Computed values

BaTiV2O8 [P-3m1] | CHGNet 0.3.0 (machine-learned potential) | lowest optical phonon at the zone centre (negative if imaginary): -30.90 cm⁻¹
intermetallic Nb3MoRu2 [P4/mmm], ε_biax = +2% in the (001) plane | r²SCAN | calculated band gap: 0.0 eV